DFT results

Y5AlBi2 (#62) / r²SCAN+rVV10 / magnetisation μ_0M 0.099 T / spin polarization P at the Fermi energy 28 %
Y2Sc2Sn2N (I4/mmm) / r2SCAN meta-GGA / magnetisation μ_0M 0.072 T / spin polarization P at the Fermi energy 81 %
Ce3Sn (#221) / r2SCAN meta-GGA / magnetisation μ_0M 0.50 T / spin polarization P at the Fermi energy 41 %
V12Ni (#166) / r2SCAN meta-GGA / magnetisation μ_0M 0.078 T / spin polarization P at the Fermi energy 19 %
SrCuCrTe3 (Cmcm) / r²SCAN+rVV10 / magnetisation μ_0M 0.23 T / spin polarization P at the Fermi energy 59 %
ZrMnSi (#189) / r2SCAN meta-GGA / magnetisation μ_0M 0.64 T / spin polarization P at the Fermi energy 46 %
PtF6 (Pnma) / r²SCAN+rVV10 / magnetisation μ_0M 0.26 T / spin polarization P at the Fermi energy -100 %
RbCdPuBr6 (#163) / r²SCAN+rVV10 / magnetisation μ_0M 0.17 T